{"formula": "triniobium aluminide", "sg": "Pm-3n, No. 223", "xc": "RPBE on rescaled r2SCAN geometries", "remark": "not checked against measurements", "bulk ballistic conductance per unit area along [1-10] at 300 K [×10¹⁵ S/m²]": 0.989}